| Compound | Symmetry | Functional | Lowest zone-center optical phonon frequency (negative if imaginary) [cm-1] |
|---|---|---|---|
| Ti₄WC₂N₃ | R3m, no. 160 | PET-MAD-S 1.6 (machine-learned potential) | 76.12 |